Calculated properties

According to DFT (r2SCAN), a random alloy of Zr2Si0.5Ni0.5 (space group I4/mcm) has an average nearest-neighbor distance d(Zr–Si) of 2.81 Å, an average nearest-neighbor distance d(Zr–Ni) of 2.79 Å, an average Si–Si nearest-neighbor distance of 2.72 Å, an average nearest-neighbor distance d(Si–Ni) of 2.62 Å and an average Ni–Ni nearest-neighbor distance of 2.56 Å. According to DFT (r2SCAN), a random alloy of Ta₅Ge₂.₂₅Ga₀.₇₅ (space group I4/mcm, no. 140) has an average nearest-neighbor distance d(Ta–Ge) of 2.77 Å, an average nearest-neighbor distance d(Ta–Ga) of 2.77 Å, an average Ge–Ge nearest-neighbor distance of 2.60 Å and an average nearest-neighbor distance d(Ge–Ga) of 2.54 Å. According to DFT (r2SCAN), a random alloy of NbAs0.233P0.767 (space group I41md) has an average nearest-neighbor distance d(Nb–As) of 2.60 Å and an average nearest-neighbor distance d(Nb–P) of 2.55 Å. At the r2SCAN+rVV10 level, a random alloy of Pb0.857Cd0.143Se (space group Fm-3m) shows an average nearest-neighbor distance d(Pb–Se) of 3.06 Å and an average nearest-neighbor distance d(Cd–Se) of 2.90 Å. According to r2SCAN+rVV10, a random alloy of Sc2Te2.688S0.312 (space group Fddd) has an average nearest-neighbor distance d(Sc–Te) of 2.91 Å and an average nearest-neighbor distance d(Sc–S) of 2.64 Å. According to DFT (r2SCAN), a random alloy of Pd0.492Cu0.508 (space group Fm-3m) has an average Pd–Pd nearest-neighbor distance of 2.71 Å, an average nearest-neighbor distance d(Pd–Cu) of 2.65 Å and an average Cu–Cu nearest-neighbor distance of 2.63 Å. According to r2SCAN+rVV10, a random alloy of Bi₂Te₂Se₀.₁₃₃S₀.₈₆₇ (space group R3̄m, no. 166) has an average nearest-neighbor distance d(Bi–Se) of 3.07 Å and an average nearest-neighbor distance d(Bi–S) of 3.01 Å. At the r2SCAN+rVV10 level, a random alloy of CdₓZn₁₋ₓSe (x = 0.629) (space group F4̄3m, no. 216) shows an average nearest-neighbor distance d(Cd–Se) of 2.63 Å and an average nearest-neighbor distance d(Zn–Se) of 2.46 Å.